Calculated properties

At the ωB97M-V/SMD//B3LYP-D4 with no outer waters level, the aqueous species La(H3SiO4)(H2O)7²⁺ (square antiprismatic, singlet, ligand bound by 1 O, protonated at O ×3; ligand, in any protonation state: silicate) shows a Wiberg bond order from La to the ligand's O of 0.50, a lowest Wiberg bond order from La to water of 0.23 and a highest Wiberg bond order from La to water of 0.26.